DFT results

When Hf$_3$NZr (Pm$\bar{3}$m, cubic) is calculated with TPSS, the near-Fermi-level density of states (DOS, window half-width ≈ 0.2 eV) is 0.864 states/eV per atom. We ran BLYP on BaMgSe$_2$ (P4/mmm, tetragonal) (remark: doubtful: it includes the strain energy of another functional's geometry) and found that its ΔE$_{mix}$ vs. Fm$\bar{3}$m MgSe and Fm$\bar{3}$m BaSe is 279.7 meV atom⁻¹. We ran SOGGA11 on CaTaIr (P4/nmm) and found that its near-Fermi-level density of states (DOS, window half-width ≈ 0.2 eV) is 0.661 states/eV per atom. When BeS$_3$Te$_2$Zn$_4$ (R3m, rhombohedral) ((10$\bar{1}$0) plane strained biaxially by +2%, remaining dimensions unchanged) is calculated with DFT (PBEsol) (remark: without LO-TO splitting), the highest phonon wavenumber at q = 0 (without LO–TO splitting) is 483 1/cm.